First-principles data

Compound  Symmetry  Functional  Enthalpy of formation [eV/atom]
Fe₄O₅  Cmcm, orthorhombic  r2SCAN+U  -1.5
SrMnGa₂O₆  I4₁/a, tetragonal  r2SCAN+U  -2.2